Computed values

Within r2SCAN+U, CoO₅Si₂ (space group Cccm, No. 66) is found to have a calculated least direct gap of 3.36 eV.
F₄PdTl₂ (space group P4/mmm, No. 123) was studied in r2SCAN+rVV10, where its calculated band gap equals 1.62 eV.
InO₆OsTc (space group P4̄2₁m, No. 113) was studied in r2SCAN meta-GGA, where its density equals 7.95 g/cm³ and its cohesive energy equals 5.24 eV/atom.
Ho₂NiSn₆ (space group Cmmm, No. 65) was studied in r2SCAN meta-GGA, where its volume equals 23.9 Å³/atom.